First-principles data

1. orthorhombic Sr₆CuGa (#38): r2SCAN meta-GGA calculated band gap E_g 0.00 eV
2. hexagonal CeCuSi (#194): r2SCAN meta-GGA logarithmic derivative of the magnetic moment with respect to volume 0.39, bulk modulus of elasticity 78.6 GPa
3. monoclinic Ti₄V₂In₃N₃ (#15): r2SCAN meta-GGA Ti 3d contribution to N(E_F) in states per eV per Ti atom 0.81, V 3d contribution to N(E_F) in states per eV per V atom 1.00, In 5s contribution to N(E_F) in states per eV per In atom 0.016, In 5p contribution to N(E_F) in states per eV per In atom 0.13, N 2p contribution to N(E_F) in states per eV per N atom 0.046
4. RuOsP4 (P2/m): r2SCAN + SOC valence-band spin splitting 0.00 meV, VB spin-splitting coefficient α 0.00 eV Å, conduction-electron spin splitting 0.00 meV, spin-splitting coefficient α_CB 0.00 eV Å
5. SrMg9In3 (C2/m): r2SCAN meta-GGA imaginary dielectric function ε_2 (interband only) at 0.5 eV 125, imaginary dielectric function ε_2 (interband only) at 0.75 eV 85, imaginary dielectric function ε_2 (interband only) at 1 eV 55, imaginary dielectric function ε_2 (interband only) at 1.25 eV 47, imaginary dielectric function ε_2 (interband only) at 1.5 eV 37, imaginary dielectric function ε_2 (interband only) at 2 eV 20
6. FeScO3 (P63/mmc): r2SCAN+U average QTAIM atomic volume of Fe 8.4 Å3, average QTAIM atomic volume of Sc 8.5 Å3, average QTAIM atomic volume of O 13.2 Å3
7. monoclinic Li₂CaAt₄ (#12): r2SCAN+rVV10 average QTAIM atomic volume of Li 4.4 Å3, average QTAIM atomic volume of Ca 15.0 Å3, average QTAIM atomic volume of At 56.4 Å3
8. trigonal AlRuIrO₆ (#163): r2SCAN meta-GGA net magnetization 0.21 μB per atom
9. rhombohedral La₃PdO₆ (#148): r2SCAN meta-GGA bulk modulus K 134 GPa
10. trigonal NaCuCdS₂ (#156): r2SCAN meta-GGA absolute value of eQV_zz/h at the copper nucleus 62.8 MHz, highest pure quadrupole resonance frequency of copper 31.4 MHz, electric field gradient (EFG) V_zz at cadmium nuclei -3.24 ×10²¹ V/m², electric field gradient asymmetry η at the cadmium nucleus 0.00
11. CH4NaO7P2Sm (P21/c): r2SCAN+rVV10 hole effective mass along b 5.0 m0, hole eff. mass (3° from a) 12 m0, hole effective mass at 3 degrees from the direction perpendicular to the ab plane 15 m0
12. monoclinic Ru₂Al₉ (#14): r2SCAN meta-GGA elastic shear modulus 49.0 GPa, elastic modulus 127 GPa, transverse contraction ratio 0.29, mass density 4.15 g/cm³, bulk modulus of elasticity 97.4 GPa, A^U 0.67
13. Ca3IrIn3Ge2 (P-62m): r2SCAN meta-GGA average QTAIM atomic volume of Ca 14.1 Å3, average QTAIM atomic volume of Ir 28.9 Å3, average QTAIM atomic volume of In 23.4 Å3, average QTAIM atomic volume of Ge 31.6 Å3
14. rhombohedral Mn₃Nb(PO₄)₆ (#146): r2SCAN+U average QTAIM atomic volume of Mn 6.5 Å3, average QTAIM atomic volume of Nb 8.7 Å3, average QTAIM atomic volume of P 2.8 Å3, average QTAIM atomic volume of O 15.2 Å3
15. tetragonal Zr₃Cu (#123): r2SCAN meta-GGA L* value 82, a* 2, CIELAB b* 5, chroma in the CIE L*a*b* colour space 5
16. cubic Nd₂O₃ (#206): r2SCAN meta-GGA energy spacing of the two uppermost valence bands 0.00 eV
17. orthorhombic BaCaBiSbO₆ (#16): r2SCAN meta-GGA calculated band gap E_g 2.58 eV
18. Y4Ir3Ga16 (P4/mmm): r2SCAN meta-GGA electric field gradient (EFG) V_zz at yttrium nuclei 2.39 ×10²¹ V/m², electric field gradient asymmetry η at the yttrium nucleus 0.76
19. monoclinic Mg₃Ga₄Al₂ (#12): r2SCAN meta-GGA reflectivity at 450 nm 71 %, reflectivity at 550 nm 68 %, reflectivity at 633 nm 61 %, reflectivity at 650 nm 60 %
20. tetragonal Li₂MgPd₂ZnGa₂ (#115): r2SCAN meta-GGA electric field gradient asymmetry η at the palladium nucleus 0.87, absolute value of eQV_zz/h at the palladium nucleus 10.2 MHz, highest pure quadrupole resonance frequency of palladium 2.76 MHz, electric field gradient (EFG) V_zz at zinc nuclei 0.67 ×10²¹ V/m², electric field gradient asymmetry η at the zinc nucleus 0.00, absolute value of eQV_zz/h at the zinc nucleus 1.99 MHz
21. triclinic C₁₀H₂₂Br₂N₄O₂ (#2): r2SCAN+rVV10 average electron effective mass 5.40 m0
22. tetragonal Mg₅Pd (#123): r2SCAN meta-GGA reflectivity at 450 nm 85 %, reflectivity at 550 nm 85 %, reflectivity at 633 nm 86 %, reflectivity at 650 nm 86 %
23. MnPd6Cu (P4/mmm): r2SCAN meta-GGA worst-axis ρ_0λ 11.6 ×10⁻¹⁶ Ω m²
24. monoclinic C₄H₁₄O₆P₂Sn (#14): r2SCAN+rVV10 electric field gradient (EFG) V_zz at tin nuclei -58.0 ×10²¹ V/m², electric field gradient asymmetry η at the tin nucleus 0.03, electric field gradient (EFG) V_zz at phosphorus nuclei 4.17 ×10²¹ V/m², electric field gradient asymmetry η at the phosphorus nucleus 0.23